atomic N on the Al/Ni-terminated NiAl(110) surface (the most weakly bound atom of an adsorbed layer of 5.7 N atoms/nm² (4 per cell), with the others left on the surface, most stable site) was studied in rev-vdW-DF2, where its N height above the topmost atoms of the clean surface equals 0.82 Å, its shortest N–Ni distance equals 1.82 Å, its shortest N–Al distance equals 1.83 Å, its distance from N to its nearest N neighbor in the adlayer equals 3.12 Å and its partial charge on N from Bader analysis equals -1.68 e.